First-principles data

DFT-PBE predicts that scandium monotelluride in No. 194 (+3% [11-20] uniaxial strain) has a N(E) within ~0.2 eV of EF of 0.586 states/eV per atom.

r2SCAN+rVV10 predicts that Ga5AlP5As in No. 8 (remark: doubtful) has a conduction-band effective mass of 0.26 m0.

optB88-vdW gives orthorhombic MgGeN2 in Pna21 (+1% biaxial strain in the (100) plane) an E_strain of 2.080 meV/atom and a mean in-plane normal stress in the tension-positive convention of 2.811 GPa.

r2SCAN+rVV10 gives TiW in No. 65 a N(E) within ~0.2 eV of EF of 1.276 states/eV per atom and an average Fermi velocity of 4.272 10⁵ m/s.